With r2SCAN on HSE06 geometries, we obtain for a complex of Ga substituting for Zr and La substituting for Zr (Ga_{Zr}–La_{Zr}) in monoclinic ZrO2 (P2_1/c, monoclinic) (charge -1, spin 1/2, about C1 symmetry, nucleus: O with 3 Zr at 2.06 to 2.14 Å, 2.71 Å from the atom with the most spin) (remark: this charge is never the stable one; in a test radical the isotropic part was over 25% off the all-electron value) an isotropic hyperfine parameter a for ¹⁷O of -6.07 MHz and a ¹⁷O anisotropic HFCC A_aniso (A∥ = A_iso + 2A_aniso) of -4.13 MHz.
Calculations on C on O's site next to S on O's site in monoclinic HfO2 (P21/c) (charge +1, spin 1/2, on the O site with 3 Hf at a mean 2.08 Å and the O site with 3 Hf at a mean 2.08 Å, about C1 symmetry, nucleus: O with 3 Hf at 2.04 to 2.14 Å, 2.77 Å from the atom with the most spin) with r2SCAN on HSE06 geometries (remark: in a test radical the isotropic part was over 25% off the all-electron value) yield an isotropic hyperfine parameter a for ¹⁷O of -10.7 MHz and a ¹⁷O anisotropic HFCC A_aniso (A∥ = A_iso + 2A_aniso) of -3.49 MHz.
Calculations on a complex of Hf substituting for In and an In-site vacancy (Hf_{In}–V_{In}) in cubic In2O3 (charge -1, spin 1/2, on the In site with 6 O at a mean 2.18 Å and the In site with 6 O at a mean 2.19 Å, about C1 symmetry, nucleus: O with 4 In at 2.16 to 2.22 Å, 2.66 Å from the atom with the most spin) with r2SCAN on HSE06 geometries (remark: this charge is never the stable one; in a test radical the isotropic part was over 25% off the all-electron value) yield an isotropic hyperfine parameter a for ¹⁷O of -8.43 MHz and a ¹⁷O anisotropic HFCC A_aniso (A∥ = A_iso + 2A_aniso) of -13.0 MHz.
Calculations on Sc substituting for Al (Sc_{Al}) in sapphire (Al2O3) (charge -1, spin 1/2, about C1 symmetry, nucleus: O with 3 Al at 1.81 to 1.95 Å and 1 Sc at 2.19 Å, 2.19 Å from the atom with the most spin, the highest in isotropic coupling's size of 3 such) with PBEsol on HSE06 geometries yield an isotropic hyperfine parameter a for ¹⁷O of -21.6 MHz, a ¹⁷O anisotropic HFCC A_aniso (A∥ = A_iso + 2A_aniso) of -0.96 MHz, an electric quadrupole interaction constant eQV_zz/h of O-17 of 2.60 MHz and a ∫(ρ↑ − ρ↓) dV over the atom's Voronoi cell of 0.015 electrons.
Calculations on Os substituting for Mg (Os_{Mg}) in Mg1 O1 (charge +1, spin 1/2, about D4h symmetry, nucleus: O with 1 Os at 2.07 Å and 5 Mg at 2.13 to 2.16 Å, 2.07 Å from the atom with the most spin, mean of 4 alike) with DD-PBE0 on HSE06 geometries yield an isotropic hyperfine parameter a for ¹⁷O of -3.23 MHz, a ¹⁷O anisotropic HFCC A_aniso (A∥ = A_iso + 2A_aniso) of -8.50 MHz, an electric quadrupole interaction constant eQV_zz/h of O-17 of -3.87 MHz and a ∫(ρ↑ − ρ↓) dV over the atom's Voronoi cell of 0.051 electrons.
Calculations on a complex of Sc substituting for Hf and Sc substituting for Hf (Sc_{Hf}–Sc_{Hf}) in ordered Hf0.5Zr0.5O2 (Pc, monoclinic) (polar orthorhombic phase, Hf and Zr in alternate (001) planes, charge -1, spin 1/2, about C1 symmetry, nucleus: O with 1 Sc at 2.06 Å, 1 Zr at 2.11 Å and 1 Hf at 2.16 Å, 2.63 Å from the atom with the most spin) with r2SCAN on HSE06 geometries (remark: this charge is never the stable one; in a test radical the isotropic part was over 25% off the all-electron value) yield an isotropic hyperfine parameter a for ¹⁷O of -18.3 MHz and a ¹⁷O anisotropic HFCC A_aniso (A∥ = A_iso + 2A_aniso) of -15.8 MHz.
With HSE06, we obtain for an oxygen divacancy (V_{O}–V_{O}) in rutile GeO2 (P4_2/mnm, tetragonal) (charge +1, spin 1/2, about C2h symmetry, nucleus: O with 3 Ge at 1.87 to 1.92 Å, 4.45 Å from the atom with the most spin, mean of 2 alike) an isotropic hyperfine parameter a for ¹⁷O of -3.03 MHz, a ¹⁷O anisotropic HFCC A_aniso (A∥ = A_iso + 2A_aniso) of -0.44 MHz, an electric quadrupole interaction constant eQV_zz/h of O-17 of 7.97 MHz, an asymmetry of the EFG tensor of 0.09, a ∫(ρ↑ − ρ↓) dV over the atom's Voronoi cell of 0.003 electrons and a p contribution to the site's PAW-sphere spin magnetisation of 0.002 electrons.
Calculations on Co on Ti's site in rutile TiO2 (P42/mnm) (charge +1, spin 1, about C1 symmetry, nucleus: O with 3 Ti at 1.94 to 1.98 Å, 2.83 Å from the atom with the most spin) with r2SCAN on HSE06 geometries (remark: this charge is never the stable one; in a test radical the isotropic part was over 25% off the all-electron value) yield an isotropic hyperfine parameter a for ¹⁷O of -1.79 MHz and a ¹⁷O anisotropic HFCC A_aniso (A∥ = A_iso + 2A_aniso) of -1.55 MHz.
Calculations on a complex of Ge substituting for La and a native O interstitial (Ge_{La}–O_{i}) in hexagonal La2O3 (P-3m1, trigonal) (charge 0, spin 1/2, about C1 symmetry, nucleus: O with 1 Ge at 1.76 Å and 3 La at 2.55 to 3.11 Å, part of the defect, 2.19 Å from the atom with the most spin) with PBEsol on HSE06 geometries (remark: this charge is never the stable one) yield an isotropic hyperfine parameter a for ¹⁷O of -43.4 MHz, a ¹⁷O anisotropic HFCC A_aniso (A∥ = A_iso + 2A_aniso) of -61.8 MHz, an electric quadrupole interaction constant eQV_zz/h of O-17 of 5.96 MHz and a ∫(ρ↑ − ρ↓) dV over the atom's Voronoi cell of 0.394 electrons.
Calculations on a complex of Ag substituting for Zn and In substituting for Zn (Ag_{Zn}–In_{Zn}) in O1 Zn1 (charge +1, spin 1/2, about C1 symmetry, nucleus: O with 3 Zn at 1.97 to 1.98 Å and 1 Ag at 2.19 Å, 2.19 Å from the atom with the most spin) with HSE06 yield an isotropic hyperfine parameter a for ¹⁷O of -45.5 MHz, a ¹⁷O anisotropic HFCC A_aniso (A∥ = A_iso + 2A_aniso) of -30.5 MHz, an electric quadrupole interaction constant eQV_zz/h of O-17 of -3.04 MHz, an asymmetry of the EFG tensor of 0.16, a ∫(ρ↑ − ρ↓) dV over the atom's Voronoi cell of 0.181 electrons and a net s-electron spin within the atom's projector augmented-wave sphere of 0.007 electrons.
With PBEsol on HSE06 geometries, we obtain for Rh substituting for Ti (Rh_{Ti}) in tetragonal SrTiO3 (I4/mcm, tetragonal) (charge 0, spin 1/2, about C1 symmetry, nucleus: O with 2 Ti at 1.93 to 1.98 Å and 2 Sr at 2.64 to 2.68 Å, 4.26 Å from the atom with the most spin) (remark: some of the distortion may be the host's own) an isotropic hyperfine parameter a for ¹⁷O of -1.09 MHz, a ¹⁷O anisotropic HFCC A_aniso (A∥ = A_iso + 2A_aniso) of -1.96 MHz, an electric quadrupole interaction constant eQV_zz/h of O-17 of -0.77 MHz and a ∫(ρ↑ − ρ↓) dV over the atom's Voronoi cell of 0.012 electrons.
With HSE06, we obtain for Bi substituting for Y (Bi_{Y}) in cubic Y2O3 (charge -3, spin 1/2, on the Y site with 6 O at a mean 2.28 Å, about C1 symmetry, nucleus: O with 3 Y at 2.14 to 2.26 Å, 3.26 Å from the atom with the most spin) (remark: this charge is never the stable one) an isotropic hyperfine parameter a for ¹⁷O of -9.35 MHz, a ¹⁷O anisotropic HFCC A_aniso (A∥ = A_iso + 2A_aniso) of -1.92 MHz, an electric quadrupole interaction constant eQV_zz/h of O-17 of -1.13 MHz, an asymmetry of the EFG tensor of 0.16, a ∫(ρ↑ − ρ↓) dV over the atom's Voronoi cell of 0.019 electrons and a net s-electron spin within the atom's projector augmented-wave sphere of 0.001 electrons.
Calculations on a complex of Ca substituting for Ga and Fe substituting for Ga (Ca_{Ga}–Fe_{Ga}) in monoclinic Ga2O3 (charge -1, spin 5/2, on the Ga site with 6 O at a mean 2.00 Å and the Ga site with 6 O at a mean 2.00 Å, about C1 symmetry, nucleus: O with 2 Ga at 1.83 to 1.97 Å, 1 Fe at 2.07 Å and 1 Ca at 2.31 Å, 2.07 Å from the atom with the most spin) with HSE06 yield an isotropic hyperfine parameter a for ¹⁷O of -11.5 MHz, a ¹⁷O anisotropic HFCC A_aniso (A∥ = A_iso + 2A_aniso) of -2.38 MHz, an electric quadrupole interaction constant eQV_zz/h of O-17 of 4.23 MHz, an asymmetry of the EFG tensor of 0.77, a ∫(ρ↑ − ρ↓) dV over the atom's Voronoi cell of 0.086 electrons and a net s-electron spin within the atom's projector augmented-wave sphere of 0.007 electrons.
With r2SCAN on HSE06 geometries, we obtain for Tc substituting for Si (Tc_{Si}) in alpha-quartz SiO2 (charge -1, spin 2, about C2 symmetry, nucleus: O with 2 Si at 1.61 to 1.63 Å, 4.24 Å from the atom with the most spin, mean of 2 alike) (remark: in a test radical the isotropic part was over 25% off the all-electron value) an isotropic hyperfine parameter a for ¹⁷O of -0.85 MHz and a ¹⁷O anisotropic HFCC A_aniso (A∥ = A_iso + 2A_aniso) of -0.36 MHz.
With PBEsol on HSE06 geometries, we obtain for a complex of F substituting for O and N substituting for O (F_{O}–N_{O}) in zircon-type HfSiO4 (charge +1, spin 1/2, about Cs symmetry, nucleus: O with 1 Si at 1.62 Å and 2 Hf at 2.12 to 2.27 Å, 2.85 Å from the atom with the most spin, mean of 2 alike) an isotropic hyperfine parameter a for ¹⁷O of -1.17 MHz, a ¹⁷O anisotropic HFCC A_aniso (A∥ = A_iso + 2A_aniso) of -3.26 MHz, an electric quadrupole interaction constant eQV_zz/h of O-17 of -2.51 MHz and a ∫(ρ↑ − ρ↓) dV over the atom's Voronoi cell of 0.018 electrons.